| Formula | Case | Method | Remark | Zn 2p3/2 XPS binding energy referred to the vacuum level of the surface before adsorption and calibrated to a single measured peak [eV] |
|---|---|---|---|---|
| hydroxylated wurtzite ZnO(0001), with 5.6 bridging OH per nm² | surface Zn atom (bonded to 3 O, and to N of the adsorbate; 1.1 Å below the adsorbate-free surface's top heavy atom) beside the adsorbed product of the step O-H* + Hf(NMe2)4 → O-Hf(NMe2)3* + HNMe2, coverage 0.92 per nm² | r²SCAN ΔSCF on r²SCAN+rVV10 geometries | its lab check passed, but had no case like this; the slab has an unscreened polarization field; the slab's own field lowers the top's lines by roughly 0.2 eV against the substrate's; its calibration, in a metal, may not carry over; the product may have lower forms | 1024.24 |
| amorphous InGaZnO₄ bearing 6.9 OH groups per square nanometer | surface Zn atom (bonded to 4 O; 3.5 Å below the adsorbate-free surface's top heavy atom; one of 2 alike) beside reacted AlEt3 (split into C4H10Al (on O) and C2H5 (on Ga)), adsorbate coverage of 0.86 per nm² | HSE06 ΔSCF on r²SCAN+rVV10 geometries | its lab check passed, but had no case like this; one small patch, and a learned potential made the glass; the surface is metastable, as it has a lower form; its calibration, in a metal, may not carry over; other products may be lower | 1026.21 |